DFT results

With r2SCAN+rVV10, we obtain for the etch reaction CaF2(s) + 2 PMe3(g) → CaF2(PMe3)2(g) of bulk crystalline CaF2 (Fm-3m) an overall reaction energy per atom removed of 2.95 eV.
Calculations on the reaction Ba* + 2 F* + SiH4(g) → Ba vacancy + BaHF(g) + SiH3F(g) at a top Ba atom (originally bonded to 7 F) on BaF2(111) surface (in-plane supercell area: 1.48 nm2) with HSE06-D3(BJ)//r2SCAN+rVV10 (remark: r2SCAN+rVV10 missed its lab check on which materials etch) yield an overall reaction energy per atom removed of 7.09 eV.